{"compound": "α-cristobalite SiO2(101) with 4.9 single silanols per nm²", "system": "surface Si atom (bonded to 3 O, and to S of the adsorbate; 1.2 Å below the adsorbate-free surface's top heavy atom) beside adsorbed atomic S, coverage 0.61 per nm²", "method": "r²SCAN+rVV10", "remark": "at best metastable, as a reacted form is lower; a bond of the surface opens", "shortest bond length Si-O [Å]": 1.62, "longest bond length Si-O [Å]": 1.63, "bond length Si-S (to the adsorbate) [Å]": 2.11}